Computed values

| Compound | Space group | System | Theory | Remark | Result |
|---|---|---|---|---|---|
| ScWN3 | R3c, rhombohedral | point defect W_{i} | HSE06 | further charges may be stable | transition level above valence band (+6/+4) 1.66 eV; transition level below conduction band (+6/+4) 0.78 eV; transition level above valence band (+4/+3) 2.40 eV; transition level below conduction band (+4/+3) 0.04 eV; transition level above valence band (+3/+2) 2.42 eV; transition level below conduction band (+3/+2) 0.02 eV |
| β-Ca3N2 | - | point defect Ca_{i} | HSE06 | further charges may be stable | transition level above valence band (+2/+1) 1.64 eV; transition level below conduction band (+2/+1) 0.07 eV; transition level above valence band (+1/0) 1.70 eV; transition level below conduction band (+1/0) 0.02 eV |
| zincblende Si0.5Ge0.5 | - | Sn_{Ge}–Vac_{Ge}, alloy in an ordered configuration | HSE06 | Sn_Ge–v_Ge(0) can rearrange into a lower defect; Sn_Ge–v_Ge(-1) can rearrange into a lower defect | transition level above valence band (0/-1) 0.50 eV; transition level below conduction band (0/-1) 0.59 eV |
| Rb3Pr3P4S16 | P-1, triclinic | point defect H_{i}, Δμ at the growth limit of lowest defect ΔH_f | r2SCAN+rVV10 with HSE06 band edges | - | formation energy with Fermi level in mid gap 1.41 eV |